First-principles data

When the gas-phase dissociative electron attachment e⁻ + SnH2(NMe2) → SnH(NMe2) + H⁻ is calculated with PBE0-D3(BJ)//ωB97X-D3(BJ) (remark: not checked against measurements), the reaction threshold energy from thermochemistry at 0 K is 0.91 eV.
We ran ωB97M-V//ωB97X-D3(BJ) on the gas-phase dissociative ionization e⁻ + MgCpBr → MgBr⁺ + Cp + 2 e⁻ (remark: not checked against measurements) and found that its reaction threshold energy from thermochemistry at 0 K is 11.16 eV.